DFT results

Si(001) 2×1 surface with the first layer replaced by Ge, without co-adsorbates, reaction GeH3* → GeH2* + H* (decomposition of an adsorbed fragment; the group's H moves to a surface Ge atom that is three or more bonds from its site, and its Ge atom bonds to a surface Ge atom that is two bonds from its site) at the two atoms of one dimer (Ge-GeH3 and Ge-H), 2.36 nm² cell | transition-state theory on rev-vdW-DF2//r2SCAN+rVV10 (remark: r2SCAN+rVV10 missed its lab check on barriers; a state with two lone dangling bonds may have a lower, spin-polarized form) | log k (base 10, s⁻¹), 400 °C 6.0 | log k (base 10, s⁻¹), 600 °C 7.4 | log k (base 10, s⁻¹), 800 °C 8.3 | log k (base 10, s⁻¹), 1000 °C 8.9